Computed values

| compound | space group | case | theory | remark | result |
|---|---|---|---|---|---|
| ordered PtGe0.25Si0.75 | Pmn21, No. 31 | (010) biaxial strain, ε = +3.6% | DFT-PBEsol | - | DOS within ~0.4 eV of EF 0.264 states/eV per atom; strain-induced change in total energy 29.15 meV/atom; average of the two in-plane principal stresses (tension taken as positive) 7.939 GPa |
| PbSiCSn | Cm, No. 8 | at 1 GPa | AM05 | - | DOS within ~0.4 eV of EF 0.322 states/eV per atom |
| ReNb3S4Se4 | P3m1, No. 156 | (0001) biaxial strain, ε = +2% | rev-vdW-DF2 | doubtful | DOS within ~0.4 eV of EF 0.662 states/eV per atom |
| SnSi3C2Ge2 | P3m1, No. 156 | (0001) biaxial strain, ε = +2% | DFT-PBEsol | - | DOS within ~0.4 eV of EF 0.120 states/eV per atom |